DFT results

## vacant O site near the interface between SiO2 and relaxed Si0.25Ge0.75(001), layer: amorphous SiO2, distance from interface 1: 0.0 Å, bonded atoms: 2 Si
hybrid DFT (HSE06) results
remark: one site in one model; this method missed its lab check
A_iso(29Si) of the atom with the highest spin population, q = -1: -731.5 MHz

## Ge vacancy near the interface of a HfO2/SiO2 bilayer on Si0.75Ge0.25(001) strained to match Si, 7.3 Å deep in Si0.75Ge0.25, measured from interface 4 (lower (001) face of Si0.75Ge0.25 against SiO2), 1 Ge + 3 Si neighbours
hybrid DFT (HSE06) results
remark: one site in one model; this method missed its lab check
A_iso(29Si) of the atom with the highest spin population, q = +1: -284.6 MHz

## a C vacancy near the interface of nitrided SiO2 on the polar faces of 4H-SiC, 1.3 Å into the 4H-SiC from interface 1, the Si face, (0001), of 4H-SiC against nitrided SiO2, at a site bonded to 4 Si
hybrid DFT (HSE06) results
remark: one site in one model; the defect moves or rebonds away from this site; this method missed its lab check
A_iso(29Si) of the atom with the highest spin population, q = +1: -280.0 MHz

## an O vacancy near the interface of amorphous SiO2 on β-Ga2O3(-201), 4.2 Å into the amorphous SiO2 from interface 2, at a site bonded to 2 Si
hybrid DFT (HSE06) results
remark: one site in one model; this method missed its lab check
A_iso(29Si) of the atom with the highest spin population, q = +1: -1216.1 MHz

## near-interface N–H complex (N on the Si site) in Si3N4/Si(001), depth in Si = 2.1 Å, relative to interface 1
hybrid DFT (HSE06) results
remark: one site in one model; its depth differs with its charge; this method missed its lab check
A_iso(29Si) of the atom with the highest spin population, q = -1: -265.5 MHz

## N vacancy near the SiO2/polar-Al0.25Ga0.75N interfaces, 0.7 Å into the Al0.25Ga0.75N from interface 2, the N face, (000-1), of Al0.25Ga0.75N against SiO2, at a site bonded to 1 Al + 2 Ga + 1 Si
hybrid DFT (HSE06) results
remark: one site in one model; the defect moves or rebonds away from this site; its rebonding leaves an atom further out short of a bond; this method missed its lab check
A_iso(29Si) of the atom with the highest spin population, q = +2: -974.9 MHz

## Si-site vacancy close to the SiO2/Si0.5Ge0.5(001) interface with relaxed Si0.5Ge0.5, 8.9 Å into Si0.5Ge0.5 from interface no. 2, site having 2 Ge and 2 Si atoms as bonding partners
hybrid DFT (HSE06) results
remark: one site in one model; this method missed its lab check
A_iso(29Si) of the atom with the highest spin population, q = +1: -310.6 MHz

## O interstitial near the Si4O5N2–Si(001) interface, 0.1 Å deep in the amorphous Si4O5N2 measured from interface #1, number of Si bonds 2 for charge 0 e and 2 for charge -2 e
hybrid DFT (HSE06) results
remark: one site in one model; its rebonding leaves an atom further out short of a bond; this method missed its lab check
A_iso(29Si) of the atom with the highest spin population, q = -1: -193.2 MHz

## single Si vacancy in the near-interface region of SiO2 on (111)-oriented Si, 1.9 Å into the Si from interface 1, Si coordination 4
hybrid DFT (HSE06) results
remark: one site in one model; this method missed its lab check
A_iso(29Si) of the atom with the highest spin population, q = +1: -298.2 MHz